Relaxed structures from a DFT study of a free-standing (001) film of 6 cation layers cut from monoclinic (P21/c) Hf0.5Zr0.5O2; Hf and Zr in alternate planes, 2×1 cell, bare, doped with 2 In for Hf and 1 O vacancy per 53 Å² cell

They can include metastable forms, forms that only their symmetry keeps from distorting, and reference structures, such as a clean host or a free molecule. Many lattices were held, and may come from another functional. Learned potentials proposed many of the starting structures, and made any amorphous part.

A film (10 Hf, 2 In, 47 O and 12 Zr atoms), relaxed in r2SCAN+rVV10:
71
Lattice="10.2174 0 0 0 5.2076 0 0 0 29.4" pbc="T T F"
O 9.202 1.466 7.013
O 6.863 4.333 7.056
O 4.002 4.414 7.109
O 1.073 4.08 7.236
Zr 5.464 3.394 8.006
Hf 8.016 0.354 8.062
Zr 0.094 2.677 8.142
Hf 2.537 4.851 8.35
O 6.673 1.749 8.623
O 1.626 1.479 8.683
O 8.934 3.98 9.156
O 3.867 3.588 9.481
O 3.82 0.938 9.63
O 9.079 1.35 9.686
O 6.326 4.078 9.794
O 1.249 3.83 9.892
Hf 2.597 2.303 10.536
Hf 7.565 2.499 10.48
Zr 4.79 4.968 10.945
Zr 9.944 4.999 10.867
O 1.241 1.065 11.395
O 6.338 1.172 11.36
O 8.361 3.907 11.813
O 3.233 3.851 11.966
O 3.656 1.291 12.227
O 8.759 1.317 12.206
O 5.706 4.126 12.667
O 0.537 4.164 12.652
Hf 7.241 0.249 13.131
Hf 2.118 0.197 13.173
Zr 9.494 2.801 13.512
Zr 4.364 2.821 13.572
O 0.886 1.581 13.988
O 5.955 1.551 14.013
O 7.928 3.932 14.466
O 2.807 3.938 14.558
O 8.33 1.282 14.806
O 3.238 1.286 14.862
O 0.104 3.61 15.316
O 5.211 3.634 15.358
Hf 1.7 2.387 15.809
Hf 6.804 2.382 15.785
Zr 9.038 4.962 16.125
Zr 3.96 4.998 16.226
O 0.417 1.016 16.567
O 5.544 1.06 16.678
O 7.508 3.873 17.103
O 2.401 3.884 17.161
O 7.923 1.308 17.452
O 2.767 1.366 17.551
O 9.945 4.077 17.895
O 4.834 4.178 18.012
Hf 1.23 0.163 18.345
Hf 6.392 0.245 18.458
Zr 8.677 2.78 18.783
Zr 3.505 2.93 18.938
O 10.17 1.379 19.293
O 5.007 1.436 19.404
O 7.226 3.976 19.68
O 2.315 4.429 19.754
O 7.529 1.328 20.146
O 2.481 1.832 20.533
O 9.653 3.649 20.582
O 4.584 3.68 20.688
In 3.842 0.337 20.981
In 0.596 2.078 21.205
Zr 6.14 2.569 21.235
Zr 8.376 4.971 21.365
O 5.251 1.156 22.219
O 9.686 0.87 22.331
O 7.266 3.738 22.387

A film (10 Hf, 2 In, 47 O and 12 Zr atoms), relaxed in r2SCAN+rVV10:
71
Lattice="10.2174 0 0 0 5.2076 0 0 0 29.3" pbc="T T F"
O 9.189 1.444 6.978
O 6.852 4.31 7.021
O 3.989 4.388 7.071
O 1.059 4.057 7.201
Hf 8.005 0.331 8.027
Zr 5.452 3.371 7.97
Zr 0.08 2.654 8.108
Hf 2.526 4.827 8.313
O 1.613 1.455 8.647
O 6.66 1.724 8.587
O 8.921 3.956 9.124
O 3.853 3.564 9.444
O 3.808 0.914 9.591
O 9.067 1.325 9.651
O 6.312 4.052 9.761
O 1.235 3.806 9.858
Hf 7.553 2.473 10.445
Hf 2.584 2.279 10.498
Zr 9.929 4.972 10.833
Zr 4.777 4.945 10.909
O 6.325 1.147 11.322
O 1.226 1.041 11.359
O 8.343 3.885 11.78
O 3.217 3.83 11.927
O 3.642 1.271 12.186
O 8.743 1.296 12.167
O 0.518 4.14 12.624
O 5.686 4.11 12.638
Hf 2.103 0.173 13.131
Hf 7.229 0.225 13.097
Zr 4.345 2.799 13.536
Zr 9.472 2.775 13.479
O 0.858 1.545 13.958
O 5.947 1.538 13.969
O 7.909 3.908 14.434
O 2.782 3.912 14.515
O 3.217 1.26 14.808
O 8.321 1.257 14.767
O 0.069 3.555 15.303
O 5.184 3.607 15.334
Hf 6.795 2.371 15.733
Hf 1.67 2.341 15.773
Zr 9.048 4.953 16.109
Zr 3.918 4.974 16.174
O 0.451 0.94 16.563
O 5.503 1.054 16.619
O 2.385 3.846 17.114
O 7.464 3.881 17.068
O 7.891 1.323 17.389
O 2.769 1.294 17.481
O 9.893 4.105 17.885
O 4.754 4.205 18.023
Hf 1.245 0.111 18.419
Hf 6.361 0.261 18.376
Zr 8.607 2.813 18.74
Zr 3.467 2.819 18.823
O 10.099 1.387 19.181
O 5.026 1.45 19.378
O 7.125 4.043 19.645
O 1.908 3.801 19.688
O 7.498 1.421 20.112
O 2.401 1.23 20.155
O 9.507 3.675 20.524
O 4.373 3.603 20.721
In 0.746 2.282 20.919
In 4.031 0.356 21.025
Zr 6.157 2.722 21.198
Zr 8.432 5.138 21.294
O 9.849 1.018 22.1
O 5.336 1.276 22.242
O 7.214 3.945 22.322

A film (10 Hf, 2 In, 47 O and 12 Zr atoms), relaxed in r2SCAN+rVV10:
71
Lattice="10.2174 0 0 0 5.2076 0 0 0 29.4" pbc="T T F"
O 9.199 1.441 7.012
O 6.858 4.308 7.056
O 3.995 4.38 7.101
O 1.065 4.057 7.237
Zr 5.46 3.367 8.003
Hf 8.014 0.327 8.061
Zr 0.089 2.651 8.144
Hf 2.535 4.825 8.344
O 6.672 1.723 8.619
O 1.624 1.454 8.681
O 8.93 3.953 9.158
O 3.863 3.565 9.477
O 3.821 0.914 9.617
O 9.078 1.321 9.685
O 6.321 4.049 9.792
O 1.245 3.804 9.893
Hf 2.596 2.277 10.527
Hf 7.565 2.474 10.477
Zr 4.789 4.947 10.94
Zr 9.94 4.971 10.868
O 1.239 1.039 11.391
O 6.338 1.145 11.353
O 8.355 3.884 11.812
O 3.228 3.83 11.958
O 3.656 1.271 12.209
O 8.755 1.297 12.202
O 0.527 4.141 12.664
O 5.698 4.109 12.668
Hf 7.243 0.222 13.129
Hf 2.118 0.172 13.161
Zr 9.481 2.775 13.517
Zr 4.359 2.796 13.562
O 0.868 1.543 13.991
O 5.961 1.534 13.999
O 2.794 3.906 14.544
O 7.923 3.909 14.463
O 3.234 1.254 14.824
O 8.334 1.257 14.802
O 0.075 3.548 15.354
O 5.194 3.595 15.364
Hf 1.689 2.34 15.794
Hf 6.807 2.363 15.77
Zr 9.06 4.959 16.146
Zr 3.94 4.974 16.2
O 0.466 0.945 16.602
O 5.529 1.036 16.652
O 2.375 3.855 17.142
O 7.475 3.89 17.085
O 7.908 1.329 17.43
O 2.792 1.299 17.479
O 4.739 4.201 18.046
O 9.864 4.161 17.966
Hf 1.287 0.098 18.419
Hf 6.395 0.23 18.427
Zr 3.494 2.803 18.848
Zr 8.555 2.838 18.789
O 10.186 1.478 19.218
O 5.022 1.408 19.396
O 6.994 3.896 19.612
O 1.913 3.796 19.71
O 2.384 1.201 20.142
O 7.519 1.314 20.137
O 9.478 3.597 20.584
O 4.329 3.523 20.752
Zr 0.704 2.275 20.88
In 4.022 0.284 21.013
Zr 6.15 2.629 21.223
In 8.408 5.132 21.526
O 10.042 1.037 22.08
O 5.258 1.216 22.274
O 7.141 3.815 22.388

A film (10 Hf, 2 In, 47 O and 12 Zr atoms), relaxed in r2SCAN+rVV10:
71
Lattice="10.2174 0 0 0 5.2076 0 0 0 29.4" pbc="T T F"
O 9.17 1.465 7.002
O 6.84 4.343 7.02
O 3.978 4.438 7.079
O 1.059 4.062 7.211
Zr 5.438 3.408 7.97
Hf 7.975 0.36 8.05
Zr 0.056 2.681 8.126
Hf 2.511 4.856 8.324
O 6.639 1.766 8.598
O 1.566 1.466 8.696
O 8.911 3.992 9.13
O 3.836 3.59 9.449
O 3.782 0.947 9.595
O 9.038 1.359 9.677
O 6.302 4.107 9.747
O 1.222 3.848 9.875
Hf 2.561 2.309 10.51
Hf 7.533 2.521 10.46
Zr 9.923 5.013 10.847
Zr 4.765 4.983 10.909
O 6.309 1.185 11.322
O 1.189 1.108 11.425
O 8.342 3.942 11.772
O 3.206 3.865 11.929
O 3.622 1.295 12.182
O 8.724 1.359 12.201
O 0.52 4.146 12.635
O 5.692 4.127 12.614
Hf 7.227 0.252 13.103
Hf 2.084 0.202 13.154
Zr 4.344 2.819 13.514
Zr 9.463 2.821 13.52
O 5.939 1.554 13.958
O 0.773 1.489 14.09
O 7.937 3.955 14.409
O 2.78 3.929 14.505
O 3.197 1.282 14.782
O 8.309 1.314 14.81
O 5.186 3.613 15.29
O 0.114 3.681 15.367
Hf 6.771 2.392 15.746
Hf 1.663 2.368 15.799
Zr 3.948 4.995 16.131
Zr 9.06 5.058 16.164
O 5.538 1.011 16.585
O 0.316 1.283 16.886
O 7.47 3.948 16.963
O 2.434 3.799 17.106
O 2.867 1.266 17.411
O 7.847 1.329 17.433
O 4.783 4.143 17.952
O 9.731 4.417 18.087
In 1.373 0.023 18.382
Zr 6.409 0.122 18.416
In 8.68 2.74 18.634
Zr 3.592 2.721 18.736
O 5.157 1.507 19.261
O 7.142 3.778 19.65
O 2.08 3.75 19.774
O 2.303 1.171 20.156
O 7.489 1.068 20.253
O 9.653 3.259 20.488
O 4.522 3.605 20.605
Hf 6.015 2.319 21.074
Hf 1.045 2.397 21.221
Zr 8.434 4.729 21.215
Zr 3.278 4.891 21.371
O 10.083 0.771 21.672
O 4.72 1 21.947
O 7.21 3.544 22.224
O 2.112 3.587 22.398

A film (10 Hf, 2 In, 47 O and 12 Zr atoms), relaxed in r2SCAN+rVV10:
71
Lattice="10.2174 0 0 0 5.2076 0 0 0 29.3" pbc="T T F"
O 9.163 1.38 7.022
O 6.819 4.261 7.047
O 3.955 4.345 7.114
O 1.035 3.991 7.254
Zr 5.422 3.323 8
Hf 7.968 0.273 8.068
Zr 0.044 2.592 8.156
Hf 2.495 4.773 8.361
O 6.636 1.684 8.614
O 1.564 1.39 8.721
O 8.892 3.899 9.157
O 3.821 3.511 9.487
O 3.774 0.867 9.623
O 9.035 1.267 9.693
O 6.284 4.017 9.777
O 1.202 3.758 9.922
Hf 2.554 2.225 10.549
Hf 7.533 2.443 10.472
Zr 4.744 4.896 10.938
Zr 9.909 4.934 10.882
O 6.3 1.101 11.331
O 1.195 1.007 11.441
O 8.328 3.859 11.79
O 3.183 3.786 11.975
O 3.625 1.222 12.217
O 8.719 1.279 12.204
O 5.665 4.055 12.644
O 0.482 4.108 12.723
Hf 7.188 0.188 13.088
Hf 2.096 0.124 13.195
Zr 9.47 2.716 13.542
Zr 4.326 2.746 13.578
O 5.933 1.501 13.983
O 0.807 1.457 14.059
O 7.911 3.892 14.415
O 2.744 3.833 14.568
O 3.195 1.193 14.825
O 8.27 1.232 14.768
O 5.2 3.559 15.342
O 10.193 3.385 15.525
Hf 6.769 2.316 15.791
Hf 1.662 2.245 15.88
Zr 8.971 4.974 16.025
Zr 3.889 4.906 16.219
O 0.443 0.69 16.639
O 5.55 0.95 16.601
O 2.397 3.726 17.147
O 7.714 3.751 17.085
O 7.931 1.152 17.425
O 2.873 1.245 17.478
O 4.821 4.106 17.959
In 1.265 0.227 18.546
Zr 6.352 0.176 18.474
In 8.617 2.647 18.826
Zr 3.544 2.774 18.83
O 0.328 1.996 19.054
O 5.16 1.571 19.312
O 7.178 3.928 19.682
O 2.242 4.119 19.738
O 7.504 1.275 20.205
O 9.808 4.113 20.208
O 2.503 1.523 20.413
O 4.563 3.756 20.647
Hf 0.932 2.709 21.032
Hf 6.047 2.526 21.145
Zr 8.463 5.07 21.305
Zr 3.356 5.131 21.422
O 9.868 1.359 21.792
O 4.922 1.145 22.053
O 7.321 3.715 22.232
O 1.991 3.947 22.278

A film (10 Hf, 2 In, 47 O and 12 Zr atoms), relaxed in r2SCAN+rVV10:
71
Lattice="10.2174 0 0 0 5.2076 0 0 0 29.4" pbc="T T F"
O 9.137 1.526 7.022
O 6.81 4.417 7.021
O 3.945 4.516 7.094
O 1.041 4.109 7.228
Zr 5.407 3.484 7.972
Hf 7.933 0.428 8.07
Zr 0.018 2.744 8.146
Hf 2.478 4.919 8.345
O 6.602 1.845 8.611
O 1.507 1.514 8.748
O 8.887 4.067 9.135
O 3.806 3.653 9.464
O 3.742 1.014 9.609
O 8.996 1.433 9.698
O 6.278 4.198 9.739
O 1.197 3.921 9.897
Hf 2.528 2.374 10.534
Hf 7.495 2.603 10.472
Zr 4.736 5.052 10.92
Zr 9.904 5.091 10.859
O 6.275 1.261 11.332
O 1.148 1.201 11.487
O 8.33 4.021 11.764
O 3.185 3.932 11.948
O 3.592 1.351 12.195
O 8.695 1.437 12.22
O 0.509 4.2 12.642
O 5.691 4.166 12.589
Hf 7.206 0.315 13.102
Hf 2.057 0.265 13.188
Zr 4.331 2.877 13.516
Zr 9.452 2.887 13.537
O 5.905 1.589 13.978
O 0.714 1.501 14.189
O 7.963 4.054 14.388
O 2.764 3.974 14.52
O 3.173 1.34 14.791
O 8.28 1.41 14.824
O 5.197 3.695 15.253
O 0.134 3.788 15.381
Hf 1.654 2.444 15.836
Hf 6.725 2.426 15.77
Zr 3.948 5.042 16.136
Zr 9.06 5.16 16.148
O 5.489 1.072 16.614
O 7.533 3.984 16.907
O 0.236 1.548 17.064
O 2.46 3.848 17.125
O 2.827 1.287 17.398
O 7.796 1.343 17.414
O 4.855 4.095 17.895
O 9.741 4.566 18.093
In 1.409 0.044 18.444
Zr 6.477 0.059 18.431
In 8.916 2.703 18.447
Zr 3.674 2.697 18.721
O 5.179 1.427 19.264
O 7.284 3.651 19.547
O 2.174 3.716 19.766
O 2.407 1.132 20.148
O 7.491 0.921 20.255
O 9.775 3.14 20.366
O 4.643 3.584 20.56
Hf 6.098 2.237 21.04
Zr 8.533 4.609 21.108
Hf 1.135 2.327 21.202
Zr 3.377 4.834 21.362
O 10.185 0.67 21.58
O 4.786 0.962 21.953
O 7.329 3.45 22.156
O 2.212 3.522 22.379

A film (10 Hf, 2 In, 47 O and 12 Zr atoms), relaxed in r2SCAN+rVV10:
71
Lattice="10.2174 0 0 0 5.2076 0 0 0 29.3" pbc="T T F"
O 9.083 1.493 7.007
O 6.765 4.392 6.989
O 3.898 4.491 7.068
O 0.999 4.07 7.202
Zr 5.363 3.46 7.941
Hf 7.877 0.397 8.056
Zr 10.186 2.713 8.123
Hf 2.431 4.888 8.32
O 6.55 1.822 8.593
O 1.454 1.477 8.729
O 8.844 4.039 9.11
O 3.763 3.622 9.438
O 3.695 0.984 9.579
O 8.941 1.405 9.685
O 6.238 4.187 9.699
O 1.153 3.889 9.874
Hf 2.483 2.342 10.507
Hf 7.442 2.582 10.452
Zr 9.86 5.062 10.834
Zr 4.691 5.024 10.891
O 6.221 1.24 11.317
O 1.106 1.169 11.462
O 8.288 3.997 11.734
O 3.144 3.901 11.925
O 3.547 1.316 12.165
O 8.645 1.413 12.209
O 5.666 4.109 12.534
O 0.461 4.175 12.628
Hf 7.16 0.282 13.077
Hf 2.011 0.238 13.163
Zr 4.298 2.843 13.479
Zr 9.406 2.857 13.524
O 5.836 1.518 13.982
O 0.683 1.491 14.152
O 7.941 4.051 14.357
O 2.713 3.923 14.498
O 3.133 1.291 14.767
O 8.22 1.389 14.821
O 5.164 3.676 15.185
O 0.085 3.75 15.39
Hf 6.624 2.345 15.782
Hf 1.643 2.434 15.795
Zr 3.879 4.976 16.13
Zr 8.979 5.105 16.124
O 5.393 1.019 16.665
O 7.512 3.885 16.865
O 0.183 1.484 16.974
O 2.381 3.845 17.128
O 7.709 1.225 17.38
O 2.771 1.291 17.374
O 4.865 3.908 17.754
O 9.655 4.556 18.204
In 8.976 2.557 18.311
In 1.298 0.202 18.441
Zr 6.414 5.12 18.419
Zr 3.622 2.681 18.745
O 4.94 1.152 19.362
O 7.265 3.391 19.389
O 2.264 4.041 19.696
O 7.392 0.671 20.197
O 9.793 2.554 20.219
O 2.356 1.472 20.26
O 4.771 3.614 20.378
Hf 6.169 2.196 20.933
Zr 8.54 4.28 20.88
Zr 3.721 5.207 21.145
Hf 1.312 3.125 21.207
O 0.107 4.663 21.618
O 5.001 1.105 22.101
O 7.412 3.26 22.068
O 2.71 3.997 22.311

A film (10 Hf, 2 In, 47 O and 12 Zr atoms), relaxed in r2SCAN+rVV10:
71
Lattice="10.2174 0 0 0 5.2076 0 0 0 29.3" pbc="T T F"
O 9.154 1.462 6.989
O 6.826 4.342 7.004
O 3.955 4.402 7.059
O 1.037 4.066 7.196
Hf 7.963 0.354 8.039
Zr 5.428 3.402 7.955
Zr 0.045 2.677 8.109
Hf 2.498 4.849 8.307
O 6.627 1.762 8.588
O 1.562 1.466 8.671
O 8.903 3.989 9.119
O 3.834 3.593 9.444
O 3.782 0.943 9.556
O 9.028 1.359 9.662
O 6.3 4.11 9.728
O 1.22 3.844 9.853
Hf 7.519 2.518 10.443
Hf 2.562 2.302 10.482
Zr 9.913 5.007 10.829
Zr 4.757 4.985 10.894
O 6.3 1.184 11.318
O 1.19 1.097 11.39
O 8.336 3.923 11.764
O 3.197 3.866 11.933
O 3.626 1.298 12.133
O 8.715 1.331 12.183
O 0.514 4.144 12.601
O 5.692 4.11 12.583
Hf 2.089 0.204 13.116
Hf 7.204 0.248 13.092
Zr 4.336 2.817 13.512
Zr 9.453 2.814 13.477
O 0.785 1.519 14.017
O 5.911 1.535 13.972
O 7.907 3.928 14.404
O 2.76 3.931 14.542
O 3.199 1.283 14.693
O 8.276 1.28 14.791
O 5.196 3.647 15.258
O 0.096 3.689 15.272
Hf 1.647 2.388 15.728
Hf 6.764 2.406 15.739
Zr 3.914 5.011 16.146
Zr 9.012 4.983 16.116
O 5.487 1.105 16.665
O 0.226 1.222 16.695
O 7.469 3.916 16.995
O 2.79 1.298 17.188
O 2.352 3.867 17.211
O 7.865 1.319 17.452
O 9.881 4.008 17.939
O 4.824 4.174 17.905
In 1.22 0.206 18.261
Zr 6.362 0.18 18.395
In 3.586 2.671 18.612
Zr 8.785 2.61 18.786
O 4.962 1.358 19.506
O 9.941 1.008 19.626
O 7.274 3.841 19.565
O 2.276 1.386 19.809
O 7.399 1.263 20.169
O 9.841 3.445 20.713
O 4.262 3.759 20.671
Hf 6.032 2.657 21.028
Zr 3.744 0.476 21.181
Zr 8.425 4.904 21.202
Hf 0.669 1.762 21.272
O 5.179 1.321 22.173
O 7.12 3.83 22.181
O 2.185 0.906 22.28
O 9.525 0.867 22.311

A film (10 Hf, 2 In, 47 O and 12 Zr atoms), relaxed in r2SCAN+rVV10:
71
Lattice="10.2174 0 0 0 5.2076 0 0 0 29.3" pbc="T T F"
O 6.681 4.566 7.024
O 8.923 1.728 7.17
O 3.791 4.777 7.234
O 1.058 3.917 7.376
Zr 5.254 3.657 7.956
Hf 7.679 0.615 8.173
Zr 10.001 2.856 8.381
Hf 2.297 4.954 8.518
O 6.278 1.981 8.755
O 8.894 4.459 9.101
O 1.007 1.359 9.29
O 3.617 3.654 9.523
O 3.48 1.053 9.707
O 6.135 4.396 9.679
O 8.653 1.741 9.811
O 1.072 4.005 10.104
Hf 2.357 2.432 10.736
Hf 7.07 2.718 10.671
Zr 9.824 0.238 10.845
Zr 4.56 5.081 10.965
O 6.069 1.179 11.45
O 8.363 4.053 11.68
O 0.817 1.802 12.032
O 3.195 3.864 12.061
O 3.49 1.308 12.213
O 8.429 1.446 12.201
O 5.797 3.844 12.345
O 0.293 4.601 12.716
Hf 7.17 0.144 13.114
Zr 9.5 2.887 13.223
In 2.1 0.108 13.342
Zr 4.367 2.737 13.587
O 5.873 1.352 14.056
O 7.929 3.801 14.33
O 2.939 3.873 14.631
O 8.379 1.119 14.74
O 3.161 1.265 14.83
O 0.095 3.299 15.074
O 5.36 3.593 15.24
Hf 6.918 2.265 15.718
In 1.756 2.409 15.951
Zr 9.183 4.826 16.025
Zr 4.063 4.939 16.193
O 0.661 0.686 16.384
O 5.658 0.987 16.645
O 7.657 3.731 17.017
O 2.603 3.794 17.219
O 8.088 1.164 17.406
O 2.972 1.162 17.598
O 10.071 4.001 17.825
O 4.973 4.081 17.948
Hf 1.406 0.047 18.389
Hf 6.535 0.121 18.403
Zr 8.801 2.684 18.714
Zr 3.714 2.704 18.82
O 0.226 1.488 19.159
O 5.326 1.482 19.276
O 7.342 3.857 19.623
O 2.215 3.871 19.716
O 7.668 1.187 20.174
O 2.555 1.206 20.299
O 9.758 3.592 20.493
O 4.634 3.57 20.619
Hf 0.999 2.331 21.094
Hf 6.109 2.295 21.117
Zr 8.506 4.859 21.321
Zr 3.375 4.867 21.411
O 10.027 0.953 21.919
O 4.957 0.929 21.991
O 7.295 3.556 22.218
O 2.12 3.574 22.276

A film (10 Hf, 2 In, 47 O and 12 Zr atoms), relaxed in r2SCAN+rVV10:
71
Lattice="10.2174 0 0 0 5.2076 0 0 0 29.3" pbc="T T F"
O 6.736 4.514 7.024
O 8.969 1.684 7.152
O 3.869 4.762 7.246
O 1.148 3.856 7.37
Zr 5.314 3.607 7.963
Hf 7.74 0.563 8.165
Zr 10.065 2.803 8.351
Hf 2.361 4.915 8.512
O 6.349 1.934 8.767
O 8.971 4.405 9.053
O 1.097 1.332 9.238
O 3.676 3.604 9.516
O 3.548 0.997 9.733
O 6.191 4.35 9.685
O 8.727 1.68 9.809
O 1.129 3.97 10.123
Hf 2.399 2.377 10.712
Hf 7.161 2.661 10.679
Zr 9.857 0.171 10.857
Zr 4.636 5.031 10.961
O 6.1 1.155 11.476
O 8.323 4.132 11.593
O 0.921 1.677 11.983
O 3.244 3.804 12.054
O 8.45 1.482 12.222
O 3.551 1.242 12.255
O 5.824 3.793 12.389
O 0.248 4.612 12.801
Zr 7.277 0.084 13.127
In 2.116 0.012 13.273
In 9.641 2.77 13.271
Zr 4.45 2.666 13.523
O 5.902 1.291 14.097
O 7.993 3.715 14.423
O 2.938 3.727 14.63
O 8.388 1.02 14.823
O 3.12 1.159 14.868
O 0.234 3.225 15.217
O 5.375 3.546 15.26
Hf 6.971 2.233 15.716
Hf 1.878 2.354 15.959
Zr 9.209 4.75 16.017
Zr 4.141 4.888 16.158
O 0.683 0.731 16.407
O 5.655 0.972 16.675
O 7.672 3.722 17.061
O 2.609 3.796 17.189
O 8.092 1.162 17.453
O 2.929 1.235 17.564
O 10.094 3.997 17.863
O 4.972 4.082 17.967
Hf 1.393 0.064 18.393
Hf 6.546 0.124 18.422
Zr 8.793 2.687 18.736
Zr 3.732 2.716 18.847
O 0.228 1.486 19.187
O 5.321 1.478 19.304
O 2.228 3.889 19.708
O 7.339 3.858 19.657
O 7.669 1.19 20.208
O 2.567 1.221 20.297
O 9.76 3.593 20.521
O 4.641 3.577 20.639
Hf 1.002 2.333 21.107
Hf 6.117 2.302 21.144
Zr 8.511 4.861 21.349
Zr 3.382 4.882 21.419
O 10.04 0.956 21.94
O 4.956 0.939 22.017
O 7.299 3.56 22.249
O 2.127 3.586 22.276
